DFT results

silicon (Si), In_Si–Va_Si, net spin 1 μB at charge 0 and 2 μB at charge -1; hybrid DFT (HSE06) (remark: it has rearranged away from the named sites; the spin is unsure; such energies were too low in their lab check); photon energy of vertical emission on electron capture at charge 0, if radiative: 0.51 eV; vertical optical transition energy for electron ionization at q = -1: 0.58 eV; vertical transition energy for radiative hole capture, initial charge state -1: 0.56 eV; vertical absorption energy for exciting a valence band electron to the defect at charge 0: 0.63 eV
amorphous Si3N4 with 4.3 NH2 and 4.3 NH per nm², reaction N-H* + Ru(tmm)(CO)3 → N-Ru(CO)3(tmm·H)* (Ru(tmm)(CO)3 = tricarbonyl(trimethylenemethane)ruthenium) at a full inhibitor layer of benzoic acid (bound by PhCOOH + NH2* → C7H5O2* + NH3; 4.3 per nm²), 1.16 nm² cell, gas at 10 Pa; transition-state theory on r2SCAN+rVV10 (remark: not checked against measurements; from a constrained structure, not a true saddle; its edge-sharing tetrahedra may be unusually reactive; one patch of a glass that a learned potential made; the final products' energy is unknown; the slab has a lower form; with estimated vibrations); base-10 logarithm of the per-site net rate in s⁻¹ at 150 °C, assuming no competing reactions: -52.7; base-10 logarithm of the per-site net rate in s⁻¹ at 250 °C, assuming no competing reactions: -42.7; base-10 logarithm of the per-site net rate in s⁻¹ at 350 °C, assuming no competing reactions: -35.9
cubic purple plague (AuAl2) [Fm-3m, No. 225], fluorite-type structure, in tension along [111], other stresses relaxed; DFT (PBEsol); σ_true at 1% tensile strain: 1.24 GPa; σ_true at 2.5% tensile strain: 3.07 GPa; σ_true at 5% tensile strain: 6.00 GPa; σ_true at 7.5% tensile strain: 8.83 GPa; σ_true at 10% tensile strain: 11.3 GPa; σ_true at 12.5% tensile strain: 13.1 GPa
subsurface H_i in CoSi2(111) (Si termination), 2.0 H atoms/nm², most stable site up to 2.58 Å deep; rev-vdW-DF2; frozen-host frequency of the lowest-lying of the three vibrational modes of the hydrogen atom: 608 cm-1; H vibrational frequency (second highest of three modes, frozen lattice): 812 cm-1; H local vibrational mode (LVM) frequency, highest of three, host frozen: 1892 cm-1
[FeF3(H2O)3] = [FeF3(OH)(H2O)2]⁻ + H⁺ in aqueous solution; ωB97M-V/SMD//B3LYP-D4 with no outer waters and a literature proton hydration energy (remark: this method missed its lab check; the method's mean absolute error on like measurements is 4.1 log units); −log₁₀ K_a (T = 25 °C): 5.3; standard molar Gibbs energy of reaction at 25 °C: 30.2 kJ mol⁻¹
α-cristobalite SiO2(101) with 4.9 single silanols per nm², band of the bend of OH bonded to Si (one mode per cell) at the reacting site after the step O-H* + Hf(NEtMe)4 → O-Hf(NEtMe)3* + HNEtMe, 1.6 nm² cell; rev-vdW-DF2 (remark: such values missed their lab check in r2SCAN+rVV10; the product may have lower forms); harmonic vibrational wavenumber ν̃: 1242 cm-1
rutile GeO2 [P42/mnm], Ga on Ge's site; hybrid DFT (HSE06); closest gallium–oxygen distance, charge state 0: 1.88 Å; displacement of Ga from the lattice site in charge state 0: 0.11 Å; closest gallium–oxygen distance, charge state -1: 1.94 Å; displacement of Ga from the lattice site in charge state -1: 0.00 Å
adlayer of cod on Al-terminated θ-CuAl2(001), 1.46 nm² cell, cod: 1,5-cyclooctadiene; rev-vdW-DF2 (remark: a forced packing, past saturation); work function for an areal density of 3.4 adsorbates per nm²: 3.84 eV; mean Bader partial charge summed over each adsorbate, at 3.4 adsorbates per square nanometer: -1.08 e; work function for an areal density of 5.5 adsorbates per nm²: 3.31 eV; mean Bader partial charge summed over each adsorbate, at 5.5 adsorbates per square nanometer: -1.54 e
C [Fd-3m], I on C's site, charge +1; hybrid DFT (HSE06) (remark: from a small supercell, whose images affect the defect strongly; the force constants are rough); smallest eigenvalue of the on-site force-constant matrix of I: 43.0 eV/Å²; I self-force constant in the principal direction of intermediate stiffness: 56.4 eV/Å²; largest eigenvalue of the on-site force-constant matrix of I: 56.4 eV/Å²
bond-breaking step that turns adsorbed SiHCH2CHCH2 into adsorbed SiCH2CHCH2 plus hydrogen adatom on Ni/Si-terminated NiSi(111); rev-vdW-DF2 (remark: this method missed its lab check; the surface itself rearranges; the saddle is mainly another motion than the bond's breaking); E_TS − E_IS, with the adsorbed reactant as initial state: 0.76 eV
bixbyite In2O3 [Ia-3], N on O's site, neutral, 1 unpaired electron; r2SCAN + T-matrix and Boltzmann transport (remark: this method missed its lab check; leaves out scattering by the defect's spin or reorientation); κ_ph (T = 300 K, n_def = 1 × 10¹⁷ cm⁻³): 13.4 W/(m K); lattice thermal conductivity at room temperature for a defect concentration of 1 × 10¹⁸ cm⁻³: 13.4 W/(m K); lattice thermal conductivity κ_l (300 K, 1e19 defects/cm³): 13.3 W/(m K); κ_L at room temperature with 1 × 10²⁰ defects/cm³: 12.6 W/(m K); phonon thermal conductivity at room temperature and a defect density of 1 × 10²¹ cm⁻³: 9.46 W/(m K)
amorphous Ta2O5 with a surface OH density of 4.7 nm⁻², band of the O-H stretch of OH bonded to Ta (3 modes per cell), 1.3 nm² cell; r2SCAN+rVV10 (remark: not checked against measurements; one small patch, and a learned potential made the glass); infrared intensity per cell for polarization perpendicular to the surface: 180 km/mol
gaseous (1,5-cyclooctadiene)(ethylcyclopentadienyl)iridium (Ir(EtCp)(cod)), C atom (bonded to 2 H and 2 C; C-C 1.53 Å; one of 4 alike), isolated molecule; RPBE ΔSCF on r2SCAN+rVV10 geometries (remark: its lab check passed, but lacked some of these elements); C 1s ionization potential (IP, relative to vacuum, aligned to one experimental line): 289.77 eV; shift in C 1s core ionisation energy relative to carbon attached to 4 H in CH4 gas: -1.07 eV
trivalent Si center back-bonded to two N atoms and one O atom near the Si(001)/Si4O5N2 interface, 4.1 Å into the amorphous Si4O5N2 from interface 1, total charge 0, reaction: Si-H + H2O → Si-OH + H2; r2SCAN + transition-state theory with a kT/h prefactor (remark: one path at one site in one model; an end point may not be fully relaxed; more than one step, with one saddle converged; not checked against measurements); log10 of the ZPE-corrected reverse rate constant in s⁻¹ at 125 °C: -14.5; log10 of the ZPE-corrected reverse rate constant in s⁻¹ at 400 °C: -3.0
scandium-doped wurtzite AlN (50% of cation sites), (0001) film at +2% biaxial strain, one quasi-random Al24Sc24N48 cell; r2SCAN+rVV10 (remark: not checked against measurements); v_L along c at constant D: 7.80 km s⁻¹
vapor-phase reaction between the acetylacetonato complex Ir(acac) and NH3 yielding IrH(acac)(NH2), acac: acetylacetonate; ωB97X-D3(BJ); 298 K reaction entropy at 1 bar: -148.5 J/(mol K); ZPE correction to ΔH_rxn: 2.1 kJ mol⁻¹
Ni2Si [Pnma], (110) surface, outer planes as cut: Ni/Si/Si/Ni at depths of 0.0/0.1/0.4/0.5 Å, axes: 5.0 × 3.7 × 7.0 Å; rev-vdW-DF2 (remark: not checked against measurements); surface energy (at mid-range chemical potentials): 2.25 J m-2; surface energy (Si-poor limit): 2.33 J m-2; surface energy (Si-rich limit): 2.17 J m-2
gas-phase reaction Ru(acac)3 + H2O → Ru(OH)(acac)2 + Hacac, acac: acetylacetonato; PBE0-D3(BJ) (remark: not checked against measurements; the saddle lies below the separated products; the barrier from the reactants' complex may be much higher); Δ‡H (one step, 298 K, from separated reactants): 88.2 kJ mol⁻¹; single-step activation entropy from isolated reactants at T = 298 K, p = 1 bar: -147 J/(mol K)
the gas-phase reaction Mo(CO)5(PH3) → Mo(CO)4(PH3) + CO; CCSD(T)//PBE0-D3(BJ); bond dissociation enthalpy at 298 K: 160.1 kJ mol⁻¹
aqueous cleavage of the Si-C bond of Si(OH)3-CH=CH2 (a cluster model of a low-k film, as made or after a plasma) by OH⁻, 3 further explicit waters, etchant at 1 mol/L, associative path; ωB97M-V/SMD//B3LYP-D4 (remark: this method missed its lab check); ΔE_elec of the reactant complex vs. separated reactants: -80.4 kJ mol⁻¹; electronic energy change from the separated reactants to the first transition state (forming the Si-O bond): -27.7 kJ mol⁻¹; electronic energy of the adduct intermediate relative to the separated reactants: -55.8 kJ mol⁻¹; electronic energy of TS2 (Si-C bond cleavage and H transfer) relative to the separated reactants: 26.9 kJ mol⁻¹; relative electronic energy of the product complex (separated reactants set to zero): -166.0 kJ mol⁻¹
antipolar orthorhombic (Pbca) Hf0.5Zr0.5O2 with Sb on 12.5% of the cation sites and compensating vacancies on 3.12% of the O sites, stress-free, one quasi-random Hf14Zr14Sb4O62 cell; r2SCAN+rVV10; Q_Bader(Sb), mean: 2.01 e; Q_Bader(Hf), mean: 2.73 e; Q_Bader(Zr), mean: 2.69 e; Q_Bader(O), mean: -1.35 e
antipolar orthorhombic (Pbca) Hf0.5Zr0.5O2 doped with 3.12 cat.% Ca, charge-compensated by oxygen vacancies on 1.56% of the O sites, clamped to the polar phase's (111) plane at 0% biaxial strain, in its own lowest orientation, one quasi-random Zr16Hf15CaO63 cell; DFT (PBEsol) (remark: not checked against measurements); shortest cell edge in the pseudocubic setting: 5.023 Å; intermediate-length cell edge in the pseudocubic setting: 5.080 Å; longest pseudocubic lattice parameter: 5.245 Å
gaseous SnFI2, name: fluorodiiodotin; binary-encounter-Bethe (BEB) theory on Hartree-Fock orbitals with an ωB97M-V threshold (remark: not checked against measurements); maximum total electron-impact ionization cross section: 14.1 Å²; electron energy at which the ionization cross section peaks: 60 eV
fluorosilicate glass (SiOF) with 7% F (modelled as Si36F8O68), reaction Si-F + HF → Si-F + HF of one molecule with one Si-F bond, at one 1.58 Å bond picked for a low transition state, with the attacked Si bonded to F at 1.58, O at 1.60, O at 1.61 and O at 1.61 Å, and the leaving F to Si at 1.58 Å, the 1st of 2 such; r2SCAN on r2SCAN+rVV10 geometries (remark: barely checked against measurements; the glass is a bond-switching model; probably about 0.2 eV too low, to judge by coupled cluster on molecules); transition state energy E_TS (referenced to the free gas and pristine glass): 1.11 eV; energy barrier relative to the most stable pre-reaction complex at the bond: 1.44 eV
gaseous GeMe3Br, name: bromotrimethylgermane; CCSD(T)//ωB97X-D3(BJ) (remark: not checked against measurements); vertical ionization potential: 9.89 eV; adiabatic ionization energy (AIE): 9.56 eV
cubic platinum (Pt) [Fm-3m, No. 225], Se_Pt at the ISF on the (111) plane; RPBE on r2SCAN geometries (remark: not checked against measurements; a lower structure may be missing; may be too low, as whole planes slid); segregation energy at the site closest to the fault plane (negative = bound): -0.635 eV
magnesium- and silicon-codoped wurtzite AlN, with 16.7% and 16.7% of cation sites occupied, respectively, stress-free, one quasi-random Al32Mg8Si8N48 cell; hybrid DFT (HSE06); v_L along c at constant D: 10.72 km s⁻¹
SiClI3 adsorbed on Ru/Si-terminated CsCl-type RuSi(110); detailed balance with unit sticking on r2SCAN+rVV10//rev-vdW-DF2 (remark: the same calculation in rev-vdW-DF2 missed its lab check on binding energies; some starts fell apart, so it may be short-lived); log10(k_d/s⁻¹) for desorption at 200 °C: 4.0; log10(k_d/s⁻¹) for desorption at 300 °C: 6.3; log10(k_d/s⁻¹) for desorption at 400 °C: 7.8
lithium- and tantalum-codoped wurtzite GaN, with 12.5% and 12.5% of cation sites occupied, respectively, stress-free, one quasi-random Ga36Li6Ta6N48 cell, single domain; r2SCAN+rVV10 (remark: functionals disagree widely); clamped-ion e33: -0.68 C/m²; e33, ionic part: 0.46 C/m²
gas-phase dissociation Ge(CH2SiMe3)Cl3 → Ge(CH2SiMe3)Cl2 + Cl; B2GP-PLYP-D3(BJ)//ωB97X-D3(BJ) (remark: not checked against measurements); dissociation energy at 0 K: 3.97 eV
amorphous InGaZnO4 (a-InGaZnO4), In atom (with a share of the trapped electrons; neighbours O at 2.09, 2.18, 2.28 and 2.44 Å; nearest metal Zn at 2.54 Å; 4.86 Å from the defect) at an O vacancy holding one H (charge -1; as H on metal; the missing O was bonded to 1 Ga and 3 Zn; nearest metals Zn at 1.8 Å, Zn at 1.9 Å, Zn at 2.0 Å, Ga at 3.0 Å and In at 3.3 Å); HSE06 on r2SCAN geometries (remark: such values missed their lab check, which had only other elements; a learned potential made the glass; it may ionize in a larger cell; metals trap two of the electrons, and in HSE06 such forms are almost never as stable as charge +1); ¹¹⁵In nuclear quadrupole coupling constant (C_Q): -317 MHz; η_Q: 0.78
reaction of adsorbed TaI5 with adsorbed Si to form adsorbed TaI4 and adsorbed SiI on the Si-terminated (10-12) facet of TaSi2; r2SCAN+rVV10//rev-vdW-DF2 (remark: the same calculation in rev-vdW-DF2 missed its lab check; a lower path, on which other bonds change too, may exist; the barrier may be far too high, as the path may not begin at the reactant's lowest pose); activation energy E_a (reference: reactants adsorbed separately): 0.94 eV